Simulation summary

Task: estimate the ωB97X-D3(BJ) result for the gas-phase protolysis Pt(MeCp)(CH3)3 + HN(CH3)2 → Pt(N(CH3)2)(MeCp)(CH3)2 + CH4.
Answer: 298 K reaction entropy at 1 bar -59.4 J/(mol K) and ΔZPE of reaction -4.4 kJ/mol

Q: What does ωB97X-D3(BJ) give for the gas-phase oxidative addition MoCp2 + SiH2Cl2 → MoH(SiHCl2)Cp2?
A: The 298 K reaction entropy at 1 bar is -198.6 J/(mol K) and the ΔZPE of reaction is 13.4 kJ/mol.

Q: What does ωB97X-D3(BJ) give for the silylation channel of the gas-phase MoOCl4 + SiH4 reaction leading to MoO(SiH3)Cl3 + HCl?
A: The 298 K reaction entropy at 1 bar is 16.0 J/(mol K) and the ΔZPE of reaction is -0.3 kJ/mol.

Q: What does ωB97X-D3(BJ) give for the vapor-phase oxidative insertion of the acetylacetonate complex Rh(acac) into HCl yielding RhH(acac)Cl (acac: acetylacetonate) (remark: a ground state's spin is unsure)?
A: The 298 K reaction entropy at 1 bar is -153.4 J/(mol K) and the ΔZPE of reaction is 10.5 kJ/mol.

Task: estimate the ωB97X-D3(BJ) result for the gas-phase abstraction Ru(dmpd)2 + CH3 → Ru(CH3C(CH2)CHC(CH2)CH2)(dmpd) + CH4 (dmpd: 2,4-dimethylpentadienyl).
Answer: 298 K reaction entropy at 1 bar 8.5 J/(mol K) and ΔZPE of reaction 3.4 kJ/mol

Q: What does ωB97X-D3(BJ) give for vapor-phase SiH2 insertion into a bond of MoO2Br2 producing MoO2(SiH2Br)Br (remark: a species has a lower, rearranged form)?
A: The 298 K reaction entropy at 1 bar is -142.3 J/(mol K) and the ΔZPE of reaction is 15.0 kJ/mol.

Task: estimate the ωB97X-D3(BJ) result for the gas-phase protolysis WF6 + CH3CH(CH3)OH → W(CH3CH(CH3)O)F5 + HF.
Answer: 298 K reaction entropy at 1 bar -9.3 J/(mol K) and ΔZPE of reaction -6.1 kJ/mol

Task: estimate the ωB97X-D3(BJ) result for the silylation channel of the gas-phase BCl3 + SiHCl3 reaction leading to BCl2SiCl3 + HCl.
Answer: 298 K reaction entropy at 1 bar -3.0 J/(mol K) and ΔZPE of reaction -6.4 kJ/mol

Task: estimate the ωB97X-D3(BJ) result for the gas-phase protolysis Cu(acac)2 + HCOOH → Cu(HCOO)(acac) + Hacac (Hacac: acetylacetone (enol), acac: acetylacetonate).
Answer: 298 K reaction entropy at 1 bar 15.8 J/(mol K) and ΔZPE of reaction 0.6 kJ/mol

Q: What does ωB97X-D3(BJ) give for the gas-phase reaction CH3CH2OH + Si(O)(OSiH3)3 → CH2CH2OH + Si(OH)(OSiH3)3 (second reactant: a molecular model of a non-bridging oxygen, which is an Si-O radical; surface modeled: silica)?
A: The 298 K reaction entropy at 1 bar is 4.0 J/(mol K) and the ΔZPE of reaction is -8.0 kJ/mol.

Q: What does ωB97X-D3(BJ) give for the gas-phase reaction C6H5NH2 + cyclo[OSiH2OSiH2] → C6H5NHSiH2OSiH2OH (second reactant: a molecular model of a siloxane ring of two Si; surface modeled: silica)?
A: The 298 K reaction entropy at 1 bar is -143.5 J/(mol K) and the ΔZPE of reaction is 3.0 kJ/mol.

Task: estimate the ωB97X-D3(BJ) result for gas-phase ligand exchange between Ir(acac)(CO)2 and SiCl4 forming IrCl(CO)2 and SiCl3OC(CH3)(CHC(CH3)(O)) (acac: acetylacetonate).
Answer: 298 K reaction entropy at 1 bar 39.4 J/(mol K) and ΔZPE of reaction -1.5 kJ/mol